Simulation summary

1. regular Hf-O bond near the Hf0.5Zr0.5O2(100) (orthorhombic)/SiO2 (amorphous) interface, 0.2 Å into the orthorhombic Hf0.5Zr0.5O2 from interface 1, total charge 0, reaction: among the atoms of Hf-O + HF, a step that breaks Zr-O, Hf-O, Hf-O, Hf-O, Si-O and F-H and forms Zr-O, Hf-O, Hf-O, Si-F and O-H: RPBE (remark: one path at one site in one model; a more direct path may be much lower; an end point may not be fully relaxed; not checked against measurements) apparent reaction barrier measured from the isolated neutral site and gaseous HF 1.37 eV